Calculations on Sr3SSe2 (P-3m1) with PBEsol yield a formation energy per atom of -2.12 eV atom⁻¹.
Calculations on TiVNi2Si4 (#139) with N12 (remark: doubtful: it includes the strain energy of another functional's geometry) yield a formation energy per atom of -0.65 eV atom⁻¹.
With HSE06, we obtain for Pb3SnO6 (#148) a formation energy per atom of -1.08 eV atom⁻¹.
With MS-B86bl, we obtain for SrAcO2I (#107) (remark: doubtful: it includes the strain energy of another functional's geometry) a formation energy per atom of -2.74 eV atom⁻¹.